crystal; case; theory; remark; quadrupole coupling C_Q of ¹⁷O [MHz]
amorphous InGaZnO4 (cooled at 270 K/ps); "O atom (bonded to 1 In, 1 Ga and 1 Zn; to 1 In, 1 Ga and 2 Zn without the defect; 3.36 Å from the defect) at interstitial H (charge -1; as a hydroxyl; nearest metals Ga at 2.5 Å, Zn at 2.6 Å, Zn at 2.7 Å, In at 2.7 Å and Zn at 2.8 Å)"; HSE06 on r2SCAN geometries; "such values missed their lab check; a learned potential made the glass; it may ionize in a larger cell; metals trap two of the electrons, and in HSE06 such forms are almost never as stable as charge +1; includes a lasting rearrangement of the glass"; 4.18